MgFe3Cr8O16 in P-4m2, tetragonal, at T = 600 K by r²SCAN+U => lattice thermal conductivity (a) 8.5 W/(m K), lattice thermal conductivity (b) 8.5 W/(m K), lattice thermal conductivity (c) 8.2 W/(m K)